Computed values

rev-vdW-DF2 predicts that the Ti_Nb defect 1.2 Å beneath the Si-terminated (10-12) surface of NbSi2 has a minimum Ti–Nb interatomic distance of 3.21 Å.